GFN1-xTB (tight binding) run on S2Zr [P2_1/c, No. 14] finished: relative energy E_rel (reference: Fm-3m structure) = -81.25 meV/atom
r²SCAN run on anticotunnite Rb2S (remark: doubtful: it includes the strain energy of another functional's geometry) finished: relative energy E_rel (reference: Fm-3m structure) = 13.42 meV/atom